Within DFT-r2SCAN, a neutral nitrogen-on-scandium antisite defect (N_Sc) in monoclinic Ga2ScYN4 [P2/m] (32-atom supercell) is found to have a mean outward shift of the defect site's first shell of neighbours of 0.041 Å and a largest shift of a host atom of 0.575 Å.

Within DFT-r2SCAN, the neutral zinc vacancy (V_Zn) (4-fold site) in monoclinic Zn2GeSiN4 [Pm] (32-atom supercell) is found to have a mean outward shift of the defect site's first shell of neighbours of 0.056 Å and a largest shift of a host atom of 0.141 Å.

A neutral Zn vacancy in Mg2CdZnTe4 [I-42m] (32-atom cell) was studied in DFT-r2SCAN, where its mean outward shift of the defect site's first shell of neighbours equals -0.058 Å and its largest shift of a host atom equals 0.083 Å.

Within DFT-r2SCAN, the neutral selenium vacancy (V_Se) (site 2 of 3) in triclinic Tl2SiSe3 [P-1] (36-atom supercell) (remark: doubtful: a label or description may not fit the structure that was computed) is found to have a mean outward shift of the defect site's first shell of neighbours of -0.300 Å.

Within r2SCAN+D3(BJ), a neutral Re vacancy in ZrReSe4 [P-1] (36-atom cell) is found to have a mean outward shift of the defect site's first shell of neighbours of 0.091 Å and a largest shift of a host atom of 0.334 Å.

The neutral nickel vacancy (V_Ni) (next to 11 Al and 1 Ni) in monoclinic Al8Ni3 [C2/m] (33-atom supercell) was studied in DFT-PBEsol, where its mean outward shift of the defect site's first shell of neighbours equals 0.011 Å and its largest shift of a host atom equals 0.104 Å.

Within DFT-r2SCAN, a neutral aluminum-on-palladium antisite defect (Al_Pd) in hexagonal Al3PdTa2 [P6_3/mmc] (36-atom supercell) (remark: doubtful: the result may have an error that comes from the set-up or the analysis) is found to have a mean outward shift of the defect site's first shell of neighbours of 0.069 Å.

A neutral tin-on-germanium antisite defect (Sn_Ge) (site 3 of 3) in rhombohedral SnGe3 [R-3m] (32-atom supercell) was studied in DFT-r2SCAN, where its mean outward shift of the defect site's first shell of neighbours equals 0.115 Å and its largest shift of a host atom equals 0.140 Å.

A neutral molybdenum-on-tellurium antisite defect (Mo_Te) in hexagonal MoW3S6Te2 [P-6m2] (36-atom supercell) was studied in rev-vdW-DF2, where its mean outward shift of the defect site's first shell of neighbours equals -0.132 Å and its largest shift of a host atom equals 0.152 Å.

Within DFT-PBEsol, the neutral gadolinium vacancy (V_Gd) in rhombohedral GdKTe2 [R-3m] (28-atom supercell) is found to have a mean outward shift of the defect site's first shell of neighbours of 0.004 Å and a largest shift of a host atom of 0.076 Å.

Within DFT-HSE06, the neutral tellurium vacancy (V_Te) (site 2 of 2) in monoclinic Zn5S3Te2 [Cm] (30-atom supercell) is found to have a mean outward shift of the defect site's first shell of neighbours of -0.298 Å and a largest shift of a host atom of 0.637 Å.

Within DFT-r2SCAN, a neutral tantalum-on-molybdenum antisite defect (Ta_Mo) in cubic MoTa3 [Fm-3m] (32-atom supercell) is found to have a mean outward shift of the defect site's first shell of neighbours of 0.040 Å and a largest shift of a host atom of 0.040 Å.